DFT results

PBE0-D3(BJ)/SMD//B3LYP-D4 with no outer waters predicts that the aqueous conversion of [Ga(HCO3)(OH)(H2O)4]⁺ (octahedral, singlet, ligand bound by 1 O, protonated at O) to [Ga(CO3)(H2O)4]⁺ (octahedral, singlet, ligand bound by 2 O) (balanced by liquid water; ligand, in any protonation state: carbonate) (remark: not checked against measurements) has a standard Gibbs energy change at 25 °C of 13.1 kJ/mol.

r²SCAN-D4/SMD//B3LYP-D4 with no outer waters gives the aqueous conversion of [TiO(C2O4)(OH)2]²⁻ (distorted square pyramidal, singlet, ligand bound by 2 carboxyl O) to [Ti(C2O4)(OH)4]²⁻ (octahedral, singlet, ligand bound by 2 carboxyl O) (balanced by liquid water; ligand, in any protonation state: oxalate) (remark: not checked against measurements) a standard Gibbs energy change at 25 °C of 5.1 kJ/mol.

PBE0-D3(BJ)/SMD//B3LYP-D4 with no outer waters predicts that the aqueous conversion of [WO3(H2SiO4)]²⁻ (distorted trigonal bipyramidal, singlet, ligand bound by 2 O, protonated at O ×2) to [WO2(H3SiO4)(OH)3]²⁻ (octahedral, singlet, ligand bound by 1 O, protonated at O ×3) (balanced by liquid water; ligand, in any protonation state: silicate) (remark: not checked against measurements) has a standard Gibbs energy change at 25 °C of 13.8 kJ/mol.

PBE0-D3(BJ)/SMD//B3LYP-D4 with no outer waters predicts that the aqueous conversion of [Fe(C2H8N2)(H2O)4]²⁺ (octahedral, quintet, ligand bound by 2 amine N) to [Fe(C2H8N2)(H2O)5]²⁺ (octahedral, quintet, ligand bound by 1 amine N) (balanced by liquid water; ligand, in any protonation state: ethylenediamine) (remark: not checked against measurements) has a standard Gibbs energy change at 25 °C of 33.3 kJ/mol.

LC-ωPBE-D3(BJ)/SMD//B3LYP-D4 with no outer waters gives the aqueous conversion of [TiO(C4H2O4)(H2O)3] (distorted octahedral, singlet, ligand bound by 2 carboxyl O) to [TiO(C4H2O4)(H2O)2] (square pyramidal, singlet, ligand bound by 2 carboxyl O) (balanced by liquid water; ligand, in any protonation state: maleate) (remark: not checked against measurements) a standard Gibbs energy change at 25 °C of 4.2 kJ/mol.

ωB97M-V/SMD//B3LYP-D4 with no outer waters predicts that the aqueous conversion of [Cu(C2O4)2(H2O)]²⁻ (square pyramidal, doublet, ligand bound by 4 carboxyl O) to [Cu(C2O4)2(H2O)2]²⁻ (octahedral, doublet, ligand bound by 4 carboxyl O) (balanced by liquid water; ligand, in any protonation state: oxalate) (remark: not checked against measurements) has a standard Gibbs energy change at 25 °C of 25.9 kJ/mol.

ωB97M-V/SMD//B3LYP-D4 with no outer waters gives the aqueous conversion of [Si(C6H6O7)(OH)2(H2O)] (trigonal bipyramidal, singlet, ligand bound by 1 alcohol O and 1 carboxyl O, protonated at carboxyl O ×2) to [Si(C6H6O7)(OH)2] (tetrahedral, singlet, ligand bound by 1 alcohol O and 1 carboxyl O, protonated at carboxyl O ×2) (balanced by liquid water; ligand, in any protonation state: citrate) (remark: not checked against measurements) a standard Gibbs energy change at 25 °C of -19.8 kJ/mol.

r²SCAN-D4/SMD//B3LYP-D4 with no outer waters gives the aqueous conversion of [MoF4(H2O)2] (octahedral, triplet) to [MoF4(H2O)3] (capped octahedral, triplet) (balanced by liquid water) (remark: not checked against measurements; a structure keeps a stray imaginary mode) a standard Gibbs energy change at 25 °C of 14.6 kJ/mol.

LC-ωPBE-D3(BJ)/SMD//B3LYP-D4 with no outer waters predicts that the conversion of singlet octahedral [TaF(OH)₄(H₂O)] to singlet trigonal bipyramidal [TaF(OH)₄] in aqueous solution (stoichiometry completed with H₂O(l)) (remark: not checked against measurements) has a standard Gibbs energy change at 25 °C of 13.5 kJ/mol.

LC-ωPBE-D3(BJ)/SMD//B3LYP-D4 with no outer waters predicts that the aqueous conversion of [Ti(C6H5O7)(OH)3]²⁻ (distorted octahedral, singlet, ligand bound by 1 alcohol O and 2 carboxyl O, protonated at carboxyl O) to [Ti(C6H5O7)(OH)3]²⁻ (octahedral, singlet, ligand bound by 1 alcohol OH and 2 carboxyl O, protonated at coordinated alcohol O) (ligand, in any protonation state: citrate) (remark: not checked against measurements) has a standard Gibbs energy change at 25 °C of 2.9 kJ/mol.

PBE0-D3(BJ)/SMD//B3LYP-D4 with no outer waters gives the aqueous conversion of [NbO(C2H3O2)(OH)2(H2O)] (distorted octahedral, singlet, ligand bound by 2 carboxyl O) to [NbO(C2H3O2)(OH)2(H2O)2] (octahedral, singlet, ligand bound by 1 carboxyl O) (balanced by liquid water; ligand, in any protonation state: acetate) (remark: not checked against measurements) a standard Gibbs energy change at 25 °C of 3.4 kJ/mol.

ωB97M-V/SMD//B3LYP-D4 with no outer waters predicts that the aqueous conversion of [CeCl2(OH)(H2O)5] (dodecahedral, doublet) to [CeCl2(OH)(H2O)4] (pentagonal bipyramidal, doublet) (stoichiometry completed with H₂O(l)) (remark: not checked against measurements) has a standard Gibbs energy change at 25 °C of 2.5 kJ/mol.

ωB97M-V/SMD//B3LYP-D4 with no outer waters gives the aqueous conversion of [Fe(C2H3O3)(H2O)4]²⁺ (octahedral, sextet, ligand bound by 1 alcohol O and 1 carboxyl O, protonated at carboxyl O) to [Fe(C2H3O3)(H2O)4]²⁺ (octahedral, sextet, ligand bound by 1 alcohol OH and 1 carboxyl O, protonated at coordinated alcohol O) (ligand, in any protonation state: glycolate) (remark: not checked against measurements) a standard Gibbs energy change at 25 °C of 4.1 kJ/mol.

PBE0-D3(BJ)/SMD//B3LYP-D4 with no outer waters gives the aqueous conversion of [Ge(C2H5O2)(OH)3] (tetrahedral, singlet, ligand bound by 1 alcohol O, protonated at alcohol O) to [Ge(C2H4O2)(OH)2] (tetrahedral, singlet, ligand bound by 2 alcohol O) (balanced by liquid water; ligand, in any protonation state: ethylene glycol) (remark: not checked against measurements) a standard Gibbs energy change at 25 °C of 6.1 kJ/mol.

PBE0-D3(BJ)/SMD//B3LYP-D4 with no outer waters gives the aqueous conversion of [Ca(NH2OH)(H2O)7]²⁺ (square antiprismatic, singlet, ligand bound by 1 O on N, protonated at amine N) to [Ca(NH2OH)(H2O)8]²⁺ (tricapped trigonal prismatic, singlet, ligand bound by 1 amine N, protonated at O on N) (balanced by liquid water; ligand, in any protonation state: hydroxylamine) (remark: not checked against measurements) a standard Gibbs energy change at 25 °C of 18.7 kJ/mol.

r²SCAN-D4/SMD//B3LYP-D4 with no outer waters gives the aqueous conversion of [Fe(C3H2O4)2(H2O)2]⁻ (octahedral, sextet, ligand bound by 4 carboxyl O) to [Fe(C3H2O4)2(H2O)3]⁻ (octahedral, sextet, ligand bound by 3 carboxyl O) (balanced by liquid water; ligand, in any protonation state: malonate) (remark: not checked against measurements) a standard Gibbs energy change at 25 °C of 30.7 kJ/mol.

r²SCAN-D4/SMD//B3LYP-D4 with no outer waters gives the aqueous conversion of [Co(C3H4N2)2(H2O)4]²⁺ (octahedral, quartet, ligand bound by 2 ring N, protonated at ring N ×2) to [Co(C3H4N2)2(H2O)3]²⁺ (trigonal bipyramidal, quartet, ligand bound by 2 ring N, protonated at ring N ×2) (balanced by liquid water; ligand, in any protonation state: imidazole) (remark: not checked against measurements) a standard Gibbs energy change at 25 °C of 16.8 kJ/mol.

ωB97M-V/SMD//B3LYP-D4 with no outer waters predicts that the aqueous conversion of [Ni(NO3)(OH)(H2O)4] (octahedral, triplet, ligand bound by 1 O) to [Ni(NO3)(OH)(H2O)3] (octahedral, triplet, ligand bound by 2 O) (balanced by liquid water; ligand, in any protonation state: nitrate) (remark: not checked against measurements) has a standard Gibbs energy change at 25 °C of -4.1 kJ/mol.

LC-ωPBE-D3(BJ)/SMD//B3LYP-D4 with no outer waters predicts that the aqueous conversion of [Ni(NH3)2(OH)(H2O)3]⁺ (octahedral, triplet) to [Ni(NH3)2(OH)(H2O)]⁺ (square planar, singlet) (stoichiometry completed with H₂O(l)) (remark: not checked against measurements) has a standard Gibbs energy change at 25 °C of 18.6 kJ/mol.

ωB97M-V/SMD//B3LYP-D4 with 12 explicit outer waters and a learned potential's vibrations predicts that the aqueous conversion of [Zn(C4H2O4)(H2O)5] (octahedral, singlet, ligand bound by 1 carboxyl O) to [Zn(C4H2O4)(H2O)3] (trigonal bipyramidal, singlet, ligand bound by 2 carboxyl O) (balanced by liquid water; ligand, in any protonation state: maleate) (remark: not checked against measurements; unsure by about 10 kJ/mol) has a standard Gibbs energy change at 25 °C of 17.0 kJ/mol.

r²SCAN-D4/SMD//B3LYP-D4 with no outer waters gives the aqueous conversion of [TeO(OH)2(H2O)] (seesaw, singlet) to [Te(OH)4] (seesaw, singlet) (stoichiometry completed with H₂O(l)) (remark: not checked against measurements) a standard Gibbs energy change at 25 °C of -2.0 kJ/mol.

r²SCAN-D4/SMD//B3LYP-D4 with no outer waters predicts that the aqueous conversion of [LaCl2(H2O)7]⁺ (capped square antiprismatic, singlet) to [LaCl2(H2O)6]⁺ (dodecahedral, singlet) (stoichiometry completed with H₂O(l)) (remark: not checked against measurements) has a standard Gibbs energy change at 25 °C of 1.1 kJ/mol.

PBE0-D3(BJ)/SMD//B3LYP-D4 with no outer waters gives the aqueous conversion of [Cd(C2H2N3)(H2O)5]⁺ (octahedral, singlet, ligand bound by 1 ring N) to [Cd(C2H2N3)(H2O)4]⁺ (trigonal bipyramidal, singlet, ligand bound by 1 ring N) (balanced by liquid water; ligand, in any protonation state: 1,2,4-triazole) (remark: not checked against measurements) a standard Gibbs energy change at 25 °C of -0.2 kJ/mol.

ωB97M-V/SMD//B3LYP-D4 with no outer waters gives the aqueous conversion of [MoO2(C3H2O4)(OH)(H2O)]⁻ (distorted octahedral, singlet, ligand bound by 2 carboxyl O) to [MoO3(C3H3O4)]⁻ (tetrahedral, singlet, ligand bound by 1 carboxyl O, protonated at carboxyl O) (balanced by liquid water; ligand, in any protonation state: malonate) (remark: not checked against measurements) a standard Gibbs energy change at 25 °C of 6.2 kJ/mol.

PBE0-D3(BJ)/SMD//B3LYP-D4 with no outer waters predicts that the aqueous conversion of [CoF2(H2O)4]⁺ (octahedral, singlet) to [CoF2(H2O)4]⁺ (octahedral, quintet) (remark: not checked against measurements) has a standard Gibbs energy change at 25 °C of -47.5 kJ/mol.

PBE0-D3(BJ)/SMD//B3LYP-D4 with no outer waters gives the aqueous conversion of [Bi(C2O4)(H2O)6]⁺ (square antiprismatic, singlet, ligand bound by 2 carboxyl O) to [Bi(C2O4)(H2O)4]⁺ (octahedral, singlet, ligand bound by 2 carboxyl O) (balanced by liquid water; ligand, in any protonation state: oxalate) (remark: not checked against measurements) a standard Gibbs energy change at 25 °C of -5.7 kJ/mol.

LC-ωPBE-D3(BJ)/SMD//B3LYP-D4 with no outer waters gives the aqueous conversion of [Sn(C5H7O2)(OH)3(H2O)] (distorted octahedral, singlet, ligand bound by 2 carbonyl O) to [Sn(C5H7O2)(OH)3] (trigonal bipyramidal, singlet, ligand bound by 2 carbonyl O) (balanced by liquid water; ligand, in any protonation state: acetylacetonate) (remark: not checked against measurements) a standard Gibbs energy change at 25 °C of 12.8 kJ/mol.

r²SCAN-D4/SMD//B3LYP-D4 with no outer waters gives the aqueous conversion of [Ni(HO2)3(H2O)3]⁻ (octahedral, triplet, ligand bound by 3 O, protonated at O ×3) to [Ni(HO2)3(H2O)2]⁻ (square pyramidal, triplet, ligand bound by 3 O, protonated at O ×3) (balanced by liquid water; ligand, in any protonation state: peroxide) (remark: not checked against measurements) a standard Gibbs energy change at 25 °C of 16.6 kJ/mol.

PBE0-D3(BJ)/SMD//B3LYP-D4 with no outer waters gives the aqueous conversion of [Cr(C2H4O7P2)(H2O)4]⁻ (octahedral, quartet, ligand bound by 2 phosphoryl O, protonated at alcohol O) to [Cr(C2H4O7P2)(H2O)3]⁻ (octahedral, quartet, ligand bound by 1 alcohol O and 2 phosphoryl O, protonated at phosphoryl O) (balanced by liquid water; ligand, in any protonation state: 1-hydroxyethane-1,1-diphosphonate) (remark: not checked against measurements) a standard Gibbs energy change at 25 °C of 3.9 kJ/mol.

LC-ωPBE-D3(BJ)/SMD//B3LYP-D4 with no outer waters predicts that the aqueous conversion of [Ru(C6H4O2)(H2O)4]⁺ (octahedral, doublet, ligand bound by 2 phenolic O) to [Ru(C6H5O2)(OH)(H2O)3]⁺ (octahedral, doublet, ligand bound by 1 phenolic O and 1 phenolic OH, protonated at coordinated phenolic O) (balanced by liquid water; ligand, in any protonation state: catecholate) (remark: not checked against measurements) has a standard Gibbs energy change at 25 °C of 6.8 kJ/mol.

PBE0-D3(BJ)/SMD//B3LYP-D4 with no outer waters gives the aqueous conversion of [Zr(C2H4NO2)(OH)3(H2O)] (distorted octahedral, singlet, ligand bound by 1 amine N and 1 carboxyl O) to [Zr(C2H4NO2)(OH)3(H2O)2] (capped octahedral, singlet, ligand bound by 1 amine N and 1 carboxyl O) (balanced by liquid water; ligand, in any protonation state: glycinate) (remark: not checked against measurements) a standard Gibbs energy change at 25 °C of 18.2 kJ/mol.

r²SCAN-D4/SMD//B3LYP-D4 with no outer waters predicts that the aqueous conversion of [Hf(OH)2(H2O)6]²⁺ (dodecahedral, singlet) to [Hf(OH)2(H2O)5]²⁺ (pentagonal bipyramidal, singlet) (stoichiometry completed with H₂O(l)) (remark: not checked against measurements) has a standard Gibbs energy change at 25 °C of -9.5 kJ/mol.